Calculated properties

Crystal, System, Theory, Result
saddle point on the gas-phase silylation path Hf(N(CH₃)₂)4 + SiHCl₃ → Hf(N(CH₃)₂)3(SiCl₃) + HN(CH₃)₂, on the singlet potential energy surface, ωB97X-D3(BJ), r(Hf–N) for the bond being broken 2.17 Å; Mayer bond order of the breaking Hf–N bond 0.66; r(H–Si) for the bond being broken 1.81 Å; Mayer bond order of the breaking H–Si bond 0.77; r(Hf–Si) for the bond being formed 4.24 Å; Mayer's bond order for the nascent hafnium-silicon bond 0.04
second transition state in the aqueous cleavage of the Hf-N bond of HfF3-NH2 (a cluster model of the oxidised surface of a nitride of Hf) by HF with H3O⁺, "3 further explicit waters, etchant at 1 mol/L, its parts already together, a path on which the metal first binds the new group; at this point: Hf-N breaks and 2 H transfers", B3LYP-D4/C-PCM, interatomic distance r(Hf-N) for the bond to the departing group 3.053 Å; magnitude of the imaginary wavenumber 161 cm-1
the product complex of the gas-phase ligand exchange Hf(N(CH3)2)4 + AlCl3 → Hf(N(CH3)2)3Cl + Al(N(CH3)2)Cl2, singlet, ωB97X-D3(BJ), r(Hf–N) of the scissile bond 2.34 Å; Mayer bond order of the Hf–N bond broken in the reaction 0.47; r(Al–Cl) of the scissile bond 4.88 Å; Mayer bond order of the Al–Cl bond broken in the reaction 0.00; hafnium–chlorine distance for the bond that the reaction forms 2.43 Å; hafnium-chlorine bond order from Mayer analysis for the bond that the reaction forms 1.03